Calculated properties

cubic elemental silver (Ag) (space group Fm-3m), iridium diffusion via vacancies, Ag-site substitutional–vacancy pair, vacancy also on the Ag site | r2SCAN | net Bader charge of the Ir atom in the transition state: -0.40 e | Ir magnetic moment at the saddle point: 0 μ_B | relaxation volume at the saddle point: -6.7 Å3 | shortest Ir-Ag interatomic distance at the saddle point: 2.66 Å
bixbyite indium(III) oxide (space group Ia-3), oxygen–gallium defect pair (O_i–Ga_In), charge +1, spin 1/2, on the In site with 6 O at a mean 2.19 Å, about C1 symmetry, nucleus: O with 3 In at 2.11 to 2.26 Å and 1 Ga at 2.21 Å, 2.61 Å from the atom with the most spin | DD-PBE0 on HSE06 geometries | Fermi contact hyperfine coupling a_iso of ¹⁷O: -1.61 MHz | ¹⁷O dipolar hyperfine coupling T (A∥ = a_iso + 2T): -4.30 MHz | oxygen-17 quadrupole coupling constant (QCC): -1.97 MHz | net spin within the atom's Voronoi cell: 0.021 electrons
β-Si3N4 (space group P63/m), Ge on Si's site next to P on Si's site, net spin 1 μB at charge 0 and 0 μB at charge -1, in a metastable form at charge 0 | HISS (remark: one charge is never the lowest (negative U); it has rearranged away from the named sites; one vibration describes it poorly; such barriers missed their lab check, and real ones can be far lower) | Eb,n (classical, CC diagram, q = 0 before capture): 0.01 eV | Marcus barrier for electron capture in charge state 0: 0.02 eV | Marcus barrier for hole capture in charge state -1: 0.05 eV
4H-SiC (space group P63mc), Al on Si's site next to O on C's site, in its lowest form at each charge | HSE06 (remark: not checked against measurements) | (0/-1) charge transition level above the VBM at -1.5% hydrostatic volume change: 2.913 eV | (0/-1) charge transition level above the VBM at +1.5% hydrostatic volume change: 2.855 eV | (0/-1) charge transition level above the VBM at -2% biaxial strain in the (001) plane: 2.768 eV | (0/-1) charge transition level above the VBM at +2% biaxial strain in the (001) plane: 2.748 eV | ε(0/-1) − E_VBM for the lowest-energy orientation under [100] uniaxial stress at -1% strain: 2.813 eV | ε(0/-1) − E_VBM for the lowest-energy orientation under [100] uniaxial stress at +1% strain: 2.808 eV
hydrogen loss from adsorbed SiHCl2 (SiHCl2* → SiCl2* + H*) on the Ni/Si-terminated NiSi(010) slab with bulk axes b < a < c | optB88-vdW//rev-vdW-DF2 (remark: not checked against measurements) | reaction energy with each species adsorbed separately: -0.61 eV
tetragonal rutile stannic oxide, cadmium substitutional on tin, charge +1, spin 3/2, about C1 symmetry, nucleus: Sn with 6 O at 1.99 to 2.12 Å, 2.12 Å from the atom with the most spin | HSE06 (remark: the isotropic part lacks core polarization) | smallest-magnitude ¹¹⁹Sn A-tensor principal component: 44.2 MHz | intermediate-magnitude principal value of the ¹¹⁹Sn hyperfine tensor: 45.9 MHz | A(¹¹⁹Sn) principal value (largest in magnitude): 49.7 MHz
a (110) superlattice of perovskite SrZrO3 and BaZrO3, 1 and 1 cation planes in turn, stress-free, space group P42/nmc | DD-PBE0 on r2SCAN+rVV10 geometries (remark: not checked against measurements) | calculated band gap: 5.33 eV
amorphous ternary oxide containing indium and zinc in a mole ratio of 1 to 3, O atom (bonded to 4 Zn; 3.84 Å from the defect) at an O vacancy (charge +2; the missing O was bonded to 1 In and 3 Zn; nearest metals Zn at 2.2 Å, Zn at 2.2 Å, In at 2.6 Å, Zn at 2.6 Å and Zn at 3.5 Å) | LAK on r2SCAN geometries (remark: such values missed their lab check; a learned potential made the glass) | ¹⁷O quadrupole coupling constant (C_Q): -1.24 MHz
Cp abstraction from adsorbed AlCpCl2, giving adsorbed AlCl2 and adsorbed Cp, on Al/Ru-terminated RuAl(110) | rev-vdW-DF2 (remark: this method missed its lab check) | transition-state level on the energy profile, with the gas-phase reactant as zero: -3.00 eV
ZB indium(III) phosphide, iron substitutional on indium, charge -1, spin 2, about D2d symmetry, nucleus: P with 4 In at 2.56 to 2.57 Å, 6.42 Å from the atom with the most spin, mean of 4 alike | HSE06 (remark: the isotropic part lacks core polarization) | isotropic hfcc a(³¹P): 4.38 MHz | anisotropic part of the ³¹P hyperfine tensor, (A∥ − a_iso)/2: 0.66 MHz
zinc-blende ZnS(110) slab bearing two intact H2S, one SH and one H for every three surface Zn atoms, band of the bend of SH bonded to three Zn (the lower in wavenumber of 2 such; one mode per cell) at the reacting site before the step S-H* + HfCl4 → S-HfCl3* + HCl, slab model with a cell area of 1.2 nm² | rev-vdW-DF2 (remark: not checked against measurements) | infrared intensity I⊥ (per cell, field perpendicular to the surface plane): 1.1 km/mol
water attack on the SiN_x model cluster SiF3-NHSiH3 in the aqueous phase with rupture of the Si–N bond, A-type (associative) path, +1 explicit H2O, neat water | ωB97M-V/SMD//B3LYP-D4 (remark: this method missed its lab check; ωB97M-V's Si-N barriers are far below those from measured etch rates) | gas-phase electronic energy term in the Gibbs free energy barrier ΔG‡ at 25 °C: 54.0 kJ/mol | solvation contribution to the Gibbs free energy of activation (implicit solvent, 25 °C): -56.9 kJ/mol | ΔZPVE term in ΔG‡ (25 °C): 14.7 kJ/mol | thermal contribution to the activation enthalpy (excluding zero-point energy) at 25 °C: -8.1 kJ/mol | entropic barrier −TΔS‡ at 25 °C: 53.2 kJ/mol
wurtzite aluminum nitride (space group P63mc), lithium–boron defect pair (Li_Al–B_Al), charge 0, spin 1, about C1 symmetry, nucleus: N with 3 Al at 1.89 to 1.90 Å and 1 Li at 2.27 Å, 3.46 Å from the atom with the most spin | DD-PBE0 on HSE06 geometries | ¹⁴N isotropic hyperfine coupling constant: 10.1 MHz | axial part b of the ¹⁴N hyperfine interaction (A∥ = a_iso + 2b): 16.8 MHz | e²Qq/h (¹⁴N): 5.29 MHz | net spin within the atom's Voronoi cell: 0.720 electrons
HZO (HfZrO4) (space group P21), carbon substitutional on hafnium, chemically ordered alloy | DD-RSH-CAM (remark: this charge state isn't settled) | d_min(C–O), q = +4: 1.26 Å | off-centre displacement of the C atom at charge +4: 1.33 Å
diffusion of the substitutional Ti–V_Al complex along the [1-10]-axis Σ3 (111) symmetric tilt grain boundary of IrAl (CsCl type) | RPBE (remark: not checked against measurements) | energy of the defect at the boundary minus that of the same defect in bulk IrAl: 0.77 eV
reaction Ti(N(CH3)2)3(Cp)* → Ti(N(CH3)2)3* + (Cp)* on Si/Ti-terminated C54-TiSi2(131) (axes a < b < c) | harmonic transition-state theory on RPBE//rev-vdW-DF2 | base-10 logarithm of the per-site reverse rate constant in s⁻¹ at 300 °C and unit coverages: -10.7 | log10 of the reactive sticking probability at 300 °C: -11.7
amorphous phase of GeS2, one HCl molecule, at one cell's bottleneck, in a ring of 12 Ge and 12 S atoms, centred 2.68 Å from the nearest atom of the undisturbed glass, closest contact H to S 2.26 Å | r2SCAN+rVV10 (remark: not checked against measurements; a learned potential made the glass; for the intact gas, which may also react with the glass; the top is approximate, as no saddle converged) | permeation barrier (highest point on the lowest-barrier path through the glass, relative to the free gas): 0.08 eV | ETS − E_min for diffusion (TS: highest point of the easiest path through the glass, min: lowest-energy site): 0.51 eV | zero-point vibrational energy correction to the permeation barrier height: 0.04 eV
hydroxylated hexagonal La2O3(0001), with 10.0 OH per nm², surface O atom (bonded to 3 La, and to Si of the adsorbate; 0.2 Å below the adsorbate-free surface's top heavy atom) beside the adsorbed product of the step O-H* + Si2Cl6 → O-Si(SiCl3)Cl2* + HCl (SiCl3 = trichlorosilyl), coverage 0.83 per nm² | r2SCAN on r2SCAN+rVV10 geometries (remark: one of several forms of this termination; the surface is metastable, as it has a lower form; the product may have lower forms; a little less sure, as it converged slowly) | O Bader charge (core-hole state, incl. hole charge): -0.90 e
cubic aluminum antimonide (AlSb) (space group F-43m), hydrogen interstitial, 1E20 defects/cc, defect charge +1, free-carrier scattering off | PBEsol (partly with r2SCAN force constants) + T-matrix and Boltzmann transport (remark: the same calculation in r2SCAN missed its lab check on dopants that give free carriers; the defect's scattering is probably a little low; rough, as an atom is too loosely held to be harmonic) | average defect scattering rate of 0.5 THz phonons from the force-constant difference alone: 0.077 ns⁻¹ | average defect scattering rate of 1 THz phonons from the force-constant difference alone: 3.6 ns⁻¹ | average defect scattering rate of 1.5 THz phonons from the force-constant difference alone: 54 ns⁻¹ | average defect scattering rate of 2 THz phonons from the force-constant difference alone: 31 ns⁻¹ | average defect scattering rate of 3 THz phonons from the force-constant difference alone: 8.4 ns⁻¹
amorphous Si2N2O with 1.7 NH2, 3.4 OH and 3.4 NH per nm², recoil ejection of H from the surface, kick along the outward normal to the H atom, which has 1 H-N bond to the surface and is outermost, 1.18 nm² cell at 0 K | r2SCAN (remark: not checked against measurements; a learned potential made the glass) | energy required to fully detach neutral H without re-optimisation of any atomic positions: 5.05 eV
CaF2 (space group Fm-3m), La on Ca's site next to a vacancy of F, in its lowest form at each charge | HSE06 (remark: the supercell may bias an open shell's anisotropy; not checked against measurements) | hydrostatic strain-induced shift in formation energy for charge state q = +1 at ΔV/V = -1.5%, with EF at the valence band maximum: 78 meV | hydrostatic strain-induced shift in formation energy for charge state q = +1 at ΔV/V = +1.5%, with EF at the valence band maximum: -76 meV | formation energy shift for q = +1 at EF = EV under -2% in-plane biaxial strain on (001), energetically preferred orientation: 210 meV | formation energy shift for q = +1 at EF = EV under +2% in-plane biaxial strain on (001), energetically preferred orientation: -42 meV | formation energy at -1% strain under [110] uniaxial stress relative to the unstrained crystal, charge state +1, energetically most favourable orientation, Fermi level at the valence band maximum: 23 meV | formation energy at +1% strain under [110] uniaxial stress relative to the unstrained crystal, charge state +1, energetically most favourable orientation, Fermi level at the valence band maximum: -9 meV
surface-hydroxylated m-HfO2(-111) (2.3 OH_t and 2.3 OH_br per nm²), C atom (bonded to 3 H and C; one of 3 alike) of intact adsorbed tBuOH, at a coverage of 0.76/nm² | r2SCAN ΔSCF on r2SCAN+rVV10 geometries (remark: its lab check passed, but had no case like this) | C 1s binding energy (referenced to the vacuum level of the adsorbate-free surface, calibrated to one measured line): 289.97 eV
corundum (aluminum oxide), nitrogen–magnesium defect pair (N_O–Mg_Al), charge -1, spin 1/2, about C1 symmetry, nucleus: O with 3 Al at 1.82 to 1.92 Å and 1 Mg at 1.97 Å, 2.88 Å from the atom with the most spin | PBEsol on HSE06 geometries | Fermi contact hyperfine coupling a_iso of ¹⁷O: -6.86 MHz | ¹⁷O dipolar hyperfine coupling T (A∥ = a_iso + 2T): -4.34 MHz | oxygen-17 quadrupole coupling constant (QCC): 2.32 MHz | net spin within the atom's Voronoi cell: 0.027 electrons
reaction Hf(CpH)Cl* → Hf(CpH)* + Cl* on Hf/N-terminated HfN(100) | optB88-vdW//rev-vdW-DF2 (remark: this method puts whole depositions too far uphill) | reaction energy with each species adsorbed separately: 0.57 eV
VAl3 (space group I4/mmm), D022 structure, in shear on (001) along [110], other stresses relaxed | r2SCAN (remark: run without spin, though a magnetic state lies lower at the highest stress; past the first instability in r2SCAN) | true shear stress τ at γ = 21%: 18.5 GPa | true shear stress τ at γ = 24.5%: 18.5 GPa | true shear stress τ at γ = 28%: 18.0 GPa
MgO (space group Fm-3m), N on O's site next to a vacancy of O, charge 0, spin 1/2, about C2v symmetry | DD-PBE0 on HSE06 geometries | total spin population on the Mg atoms: 0.75 electrons | total spin population on the N atoms: 0.05 electrons | total spin population on the O atoms: 0.20 electrons
rutile germania (space group P42/mnm), yttrium substitutional on germanium, charge +1, spin 1, about C2v symmetry, nucleus: Ge with 6 O at 1.83 to 1.98 Å, 1.98 Å from the atom with the most spin, mean of 2 alike | r2SCAN on HSE06 geometries (remark: the isotropic part lacks core polarization) | ⁷³Ge Fermi contact hyperfine interaction: 3.75 MHz | b(⁷³Ge) (hyperfine tensor with A∥ = a + 2b): 0.10 MHz
wurtzite GaN (space group P63mc), Ge on Ga's site next to Li on Ga's site, net spin 2 μB at charge +1 and 1 μB at charge 0 | HSE06 | generalized coordinate change ΔQ, charge states +1/0: 1.79 amu^½ Å | largest atomic displacement between the +1 and 0 charge states: 0.22 Å
the aqueous cleavage of the Si-Sb bond of SiF3-SbH2 (a cluster model of antimony-doped silicon) by HF, 3 further explicit waters, etchant at 1 mol/L, associative path | DLPNO-CCSD(T)/CBS//B3LYP-D4 plus ωB97M-V/SMD solvation (remark: this method missed its lab check; the change with temperature is unreliable) | log10 k (Eyring, per bond, k in s⁻¹, 80 °C, 1 M etchant): 0.1
OH-bearing a-SiO2 + 4.1 HF(ads)/nm² in a rearranged geometry, removal of one surface atom as H2O(g), in-plane supercell area: 1.45 nm2 | rev-vdW-DF2//r2SCAN+rVV10 (remark: not checked against measurements; a rebuilt layer, which a real surface needn't reach; an upper bound; one patch of a glass that a learned potential made) | energy of removal at the most favourable site found, using surface ligands where any are needed: 0.80 eV
transition state of the gas-phase protolysis Co(Me-amd)2 + N2H4 → Co(Me-amd)(NH2NH) + HMe-amd, quartet path; HMe-amd: N,N'-dimethylacetamidine, Me-amd: N,N'-dimethylacetamidinate | ωB97X-D3(BJ) | length of the developing hydrogen–nitrogen bond: 1.24 Å | Mayer bond order between the bond-forming H and N atoms: 0.51
hydroxylated beta-Ga2O3 (010) surface with 5.8 terminal and 5.8 bridging OH groups per square nanometre, reaction O-GaEt2* + O3 → O-GaEt(CH2CH2-OOOH)* (oxidant's insertion; following O-H* + GaEt3 → O-GaEt2* + C2H6; the grafted Ga is bonded to one O and one OH of the surface), 1.37 nm² simulation cell | rev-vdW-DF2//r2SCAN+rVV10 (remark: not checked against measurements; a higher saddle may lie on the way; a lower path may exist; an electron probably moves on adsorption; one determinant describes ozone poorly; the surface has already gained unpaired spins) | barrier height referenced to the adsorbed state: 0.81 eV